formula & system & functional & remark & activation barrier (from the adsorbed state) [eV] & transition-state energy (relative to the separated reactants) [eV] & reverse barrier (from the adsorbed products) [eV] \\
\hline
α-cristobalite SiO2(101) with 4.9 single Si-OH groups per nm² & reaction O-H* + PO(OMe)3 → O-PO(OMe)2* + MeOH (first ligand exchange), periodic surface cell, 1.63 nm² & RPBE//r2SCAN+rVV10 & r2SCAN+rVV10 missed its lab check on barriers & 2.07 & 1.85 & 1.76 \\